DFT results

At the r²SCAN ΔSCF on r²SCAN+rVV10 geometries level, a Mo atom (bonded to O and 4 Cl, and to O of the surface) of intact adsorbed MoOCl4 on half-monolayer (2×1) phase of O in triply coordinated sites on Mo(110) (at a coverage of 0.89/nm²) (remark: its lab check passed, but had no case like this; partly dissociated, with a bond stretched by over 18%; at best metastable, as a reacted form is lower; about the mean of a spin-split line; less sure for a transition metal in a compound) shows a core-level Mo 3d5/2 binding energy (from the Fermi level, calibrated to one measured line) of 228.76 eV, a core-level Mo 3d5/2 binding-energy shift (relative to the substrate's own line) of 0.87 eV, an initial-state part of the Mo 3d5/2 shift (relative to the substrate's own line) of 1.11 eV and a final-state (screening) part of the Mo 3d5/2 shift (relative to the substrate's own line) of -0.24 eV. According to HSE06-D3(BJ)//r²SCAN+rVV10, the reaction O-H* + SiH3Me → O-SiH2Me* + H2 (first ligand exchange) on monoclinic HfO₂(1̄11) bearing 2.3 terminal OH and 2.3 bridging OH per nm² (hydroxylated) (simulation box cross-sectional area: 1.31 nm2) has a computed gap of the thin slab with its surface states (before the step) of 5.93 eV, a highest occupied level of the slab (before the step, relative to vacuum) of -7.75 eV, a lowest unoccupied level of the slab (before the step, relative to vacuum) of -1.82 eV, a computed gap of the thin slab with its surface states (after the step, with any gaseous product gone) of 5.72 eV, a highest occupied level of the slab (after the step, with any gaseous product gone, relative to vacuum) of -7.48 eV and a lowest unoccupied level of the slab (after the step, with any gaseous product gone, relative to vacuum) of -1.76 eV.